DFT results

aqueous cleavage of the Si-H bond of Si(SiH3)3-H (a cluster model of silicon) by HF2⁻ with NH4⁺, 3 additional explicit water molecules, 1 M preassociated etchant, associative pathway
functional: r2SCAN-D4/SMD//B3LYP-D4
remark: this method missed its lab check; the change with temperature is unreliable
log10 of the pseudo-first-order Eyring rate constant per bond in s⁻¹ at 80 °C and 1 mol/L preassociated etchant: -0.8

aqueous cleavage of the B-O bond of [B(OH)F2-OSiH3]⁻ (a cluster model of borosilicate glass) by F⁻, dissociative reaction path, 1 M etchant, 3 added explicit waters
functional: ωB97M-V/C-PCM//B3LYP-D4
remark: this method missed its lab check; the change with temperature is unreliable; continuum solvation is poor at so high a charge
log10 of the reaction rate per bond in 1/s from the Eyring equation at 80 °C with 1 M etchant: -8.3

Si–C bond cleavage in the low-k organosilicate cluster model Si(OSiH3)3–CH3 by F⁻ with NH4⁺ in aqueous solution, direct mechanism with no adduct intermediate, 3 additional explicit waters, preformed etchant complex at 1 mol/L
functional: LC-ωPBE-D3(BJ)/SMD//B3LYP-D4
remark: this method missed its lab check; the change with temperature is unreliable
log10 of the pseudo-first-order Eyring rate constant per bond in s⁻¹ at 80 °C and 1 mol/L preassociated etchant: -16.1

cleavage of the Ge–Si bond by HF in water for the Ge(SiH3)(OH)2-SiH3 cluster model of SiGe, with 3 extra explicit water molecules and 1 M etchant, via an associative route
functional: ωB97M-V/C-PCM//B3LYP-D4
remark: this method missed its lab check; the change with temperature is unreliable; ωB97M-V's barriers for Ge and SiGe are far above those from measured etch rates
log10 of the reaction rate per bond in 1/s from the Eyring equation at 80 °C with 1 M etchant: -11.4

aqueous cleavage of the Sn-O bond of Sn(OH)3-OZn(OH)(H2O)2 (a cluster model of an oxide of In, Ga, Zn or Sn, such as IGZO or ITO) by HF, 3 additional explicit water molecules, 1 M etchant, pathway in which the metal first binds the incoming group
functional: PBE0-D3(BJ)/SMD//B3LYP-D4
remark: this method missed its lab check; the change with temperature is unreliable; the metal has fewer neighbors than in many solids, so may react far more easily than its film; the metal may hold too few waters; ωB97M-V's barriers on metals are below measured ones; forms with a further bridge, which can be much lower, were left out
log10 of the reaction rate per bond in 1/s from the Eyring equation at 80 °C with 1 M etchant: 5.4

Si-O bond breaking by H2PO4⁻ in the water-solvated Si(CH3)3-OSiH3 cluster model of a low-permittivity organosilicate, adduct-free direct pathway, 1 M etchant, 3 added explicit waters
functional: r2SCAN-D4/SMD//B3LYP-D4
remark: this method missed its lab check; the change with temperature is unreliable
log10 of the reaction rate per bond in 1/s from the Eyring equation at 80 °C with 1 M etchant: -5.6
log10 of the reaction rate per bond in 1/s from the Eyring equation at 160 °C with 1 M etchant: -4.0

the aqueous cleavage of the Ge-O bond of Ge(OH)3-OGe(OH)3 (a cluster model of GeO2) by H2PO4⁻, 3 further explicit waters, etchant at 1 mol/L, associative path
functional: LC-ωPBE-D3(BJ)/SMD//B3LYP-D4
remark: this method missed its lab check; the change with temperature is unreliable
log10 of the reaction rate per bond in 1/s from the Eyring equation at 80 °C with 1 M etchant: 7.1
log10 of the reaction rate per bond in 1/s from the Eyring equation at 160 °C with 1 M etchant: 6.0

Hf–N hydrolysis step in wet etching of surface-oxidized hafnium nitride by pure water (Hf(OH)3-NHHf(OH)3 cluster), microsolvated by 3 additional waters, hydrolysis in pure water
functional: LC-ωPBE-D3(BJ)/SMD//B3LYP-D4
remark: this method missed its lab check; the change with temperature is unreliable; the metal has fewer neighbors than in many solids, so may react far more easily than its film; the metal may hold too few waters; ωB97M-V's barriers on metals are below measured ones; forms with a further bridge, which can be much lower, were left out
lg(k/s⁻¹) per bond from Eyring theory in pure H2O at 80 °C: 5.4
lg(k/s⁻¹) per bond from Eyring theory in pure H2O at 160 °C: 6.9

reaction in which the HF2⁻ anion, accompanied by the NH4⁺ cation, splits the Si–O bond of Si(CH3)(OH)2–OSiH3 (a cluster model of a low-permittivity organosilicate) in water, 3 additional explicit water molecules, 1 M preassociated etchant, associative pathway
functional: ωB97M-V/C-PCM//B3LYP-D4
remark: this method missed its lab check; the change with temperature is unreliable
log10 of the pseudo-first-order Eyring rate constant per bond in s⁻¹ at 80 °C and 1 mol/L preassociated etchant: -0.8

aqueous cleavage of the Si-N bond of Si(OSi(OH)3)(OH)2-NHSiH3 (a cluster model of nitride with silica on it) by water, extra explicit H2O: 3, medium: pure water, mechanism: associative
functional: r2SCAN-D4/SMD//B3LYP-D4
remark: this method missed its lab check; the change with temperature is unreliable; ωB97M-V's Si-N barriers are far below those from measured etch rates
lg(k/s⁻¹) per bond from Eyring theory in pure H2O at 80 °C: 1.7
lg(k/s⁻¹) per bond from Eyring theory in pure H2O at 160 °C: 1.9

Si-O bond breaking by OH⁻(aq) in SiO2 modeled as a Si(OH)3-OSi(OH)3 cluster, no further explicit waters, etchant at 1 mol/L, associative path
functional: r2SCAN-D4/SMD//B3LYP-D4
remark: this method missed its lab check; the change with temperature is unreliable; with so few waters the separated reactants lie too high, so the etchant seems too reactive
log10 of the reaction rate per bond in 1/s from the Eyring equation at 80 °C with 1 M etchant: 6.8

Si-O scission by HF(aq) in Si(OH)3-OTi(OH)3 (Ti silicate cluster), with 3 extra explicit water molecules and 1 M etchant, via an associative route
functional: r2SCAN-D4/SMD//B3LYP-D4
remark: this method missed its lab check; the change with temperature is unreliable; the metal has fewer neighbors than in many solids, so may react far more easily than its film; the metal may hold too few waters; forms with a further bridge, which can be much lower, were left out
log10 of the reaction rate per bond in 1/s from the Eyring equation at 80 °C with 1 M etchant: 5.2

cleavage of the Si–N bond of the silicon nitride cluster model SiF3-N(SiH3)2 by H3PO4 in aqueous solution, with 3 extra explicit water molecules and 1 M etchant, via an associative route
functional: LC-ωPBE-D3(BJ)/SMD//B3LYP-D4
remark: this method missed its lab check; the change with temperature is unreliable; ωB97M-V's Si-N barriers are far below those from measured etch rates
log10 of the reaction rate per bond in 1/s from the Eyring equation at 80 °C with 1 M etchant: 5.7
log10 of the reaction rate per bond in 1/s from the Eyring equation at 160 °C with 1 M etchant: 5.0

the aqueous cleavage of the Ge-O bond of Ge(OGeH3)(OH)2-OGeH3 (a cluster model of GeO2) by HCl, 3 further explicit waters, etchant at 1 mol/L, its parts already together, associative path
functional: PBE0-D3(BJ)/SMD//B3LYP-D4
remark: this method missed its lab check; the change with temperature is unreliable
log10 of the pseudo-first-order Eyring rate constant per bond in s⁻¹ at 80 °C and 1 mol/L preassociated etchant: 7.6

Si-O bond breaking by HF2⁻(aq) in SiO2 modeled as a Si(OSiH3)2(OH)-OSiH3 cluster, with 3 extra explicit water molecules and 1 M etchant, via an associative route
functional: r2SCAN-D4/SMD//B3LYP-D4
remark: this method missed its lab check; the change with temperature is unreliable
log10 of the reaction rate per bond in 1/s from the Eyring equation at 80 °C with 1 M etchant: 5.2

aqueous-phase acidic hydrolysis of the silicon–nitrogen bond by H3O⁺ in silicon nitride modeled as the Si(NH2)3-N(SiH3)2 cluster, with 3 extra explicit water molecules and 1 M etchant, via an associative route
functional: ωB97M-V/C-PCM//B3LYP-D4
remark: this method missed its lab check; the change with temperature is unreliable; probably overstates the barrier, as another protonated group would leave first; ωB97M-V's Si-N barriers are far below those from measured etch rates
log10 of the reaction rate per bond in 1/s from the Eyring equation at 80 °C with 1 M etchant: 0.3
log10 of the reaction rate per bond in 1/s from the Eyring equation at 160 °C with 1 M etchant: 2.4

cleavage of the Si–N bond of the silicon nitride cluster model Si(NHSiH3)F2-NHSiH3 by H3PO4 in aqueous solution, with 3 extra explicit water molecules and 1 M etchant, via an associative route
functional: ωB97M-V/C-PCM//B3LYP-D4
remark: this method missed its lab check; the change with temperature is unreliable; ωB97M-V's Si-N barriers are far below those from measured etch rates
log10 of the reaction rate per bond in 1/s from the Eyring equation at 80 °C with 1 M etchant: 4.4
log10 of the reaction rate per bond in 1/s from the Eyring equation at 160 °C with 1 M etchant: 3.9

the aqueous cleavage of the Ti-O bond of Ti(OH)3-OSi(OH)3 (a cluster model of a silicate of Ti) by acid hydrolysis with H3O⁺, 3 further explicit waters, etchant at 1 mol/L, hydrolysis
functional: ωB97M-V/C-PCM//B3LYP-D4
remark: this method missed its lab check; the change with temperature is unreliable; the metal has fewer neighbors than in many solids, so may react far more easily than its film; the metal may hold too few waters; ωB97M-V's barriers on metals are below measured ones; forms with a further bridge, which can be much lower, were left out
log10 of the reaction rate per bond in 1/s from the Eyring equation at 80 °C with 1 M etchant: 5.7
log10 of the reaction rate per bond in 1/s from the Eyring equation at 160 °C with 1 M etchant: 5.0

aqueous cleavage of the Si-H bond of SiH-H on an edge of a ten-atom cage cut from silicon and capped with H, as on a (100) face (a cluster model of silicon) by HF, with 3 extra explicit water molecules and 1 M etchant, via an associative route
functional: LC-ωPBE-D3(BJ)/SMD//B3LYP-D4
remark: this method missed its lab check; the change with temperature is unreliable
log10 of the reaction rate per bond in 1/s from the Eyring equation at 80 °C with 1 M etchant: -1.3

Si–Si bond cleavage in the silicon cluster model Si(SiH3)2(OH)-SiH3 by HF and acetic acid in aqueous solution, 3 additional explicit water molecules, 1 M preassociated etchant, associative pathway
functional: r2SCAN-D4/SMD//B3LYP-D4
remark: this method missed its lab check; the change with temperature is unreliable
log10 of the pseudo-first-order Eyring rate constant per bond in s⁻¹ at 80 °C and 1 mol/L preassociated etchant: -1.7

aqueous-phase oxidation of SiHF2-H at the Si-H bond by the HO2⁻ anion, 1 M etchant, +3 explicit H2O, multi-step oxidation
functional: r2SCAN-D4/SMD//B3LYP-D4
remark: this method missed its lab check; the change with temperature is unreliable
log10 of the reaction rate per bond in 1/s from the Eyring equation at 80 °C with 1 M etchant: 1.4

wet-etch step in which aqueous OH⁻ cleaves SiH3-Br at the Si-Br bond, adduct-free direct pathway, 1 M etchant, 3 added explicit waters
functional: r2SCAN-D4/SMD//B3LYP-D4
remark: this method missed its lab check; the change with temperature is unreliable; rough, as its top isn't a saddle
log10 of the reaction rate per bond in 1/s from the Eyring equation at 80 °C with 1 M etchant: 7.4

acid hydrolysis of the Ge–Cl bond in Ge(OH)3-Cl by aqueous H3O⁺, with 3 extra explicit water molecules and 1 M etchant, via an associative route
functional: PBE0-D3(BJ)/SMD//B3LYP-D4
remark: this method missed its lab check; the change with temperature is unreliable; probably too high, as the hydronium must stay beside the bond
log10 of the reaction rate per bond in 1/s from the Eyring equation at 80 °C with 1 M etchant: -0.3
log10 of the reaction rate per bond in 1/s from the Eyring equation at 160 °C with 1 M etchant: 0.0

Si–Si bond rupture on H₂O attack in aqueous medium (silicon represented by the cluster Si(SiH3)2F–SiH3), extra explicit H2O: 3, medium: pure water, mechanism: associative
functional: PBE0-D3(BJ)/SMD//B3LYP-D4
remark: this method missed its lab check; the change with temperature is unreliable
lg(k/s⁻¹) per bond from Eyring theory in pure H2O at 80 °C: -3.3
lg(k/s⁻¹) per bond from Eyring theory in pure H2O at 160 °C: -1.8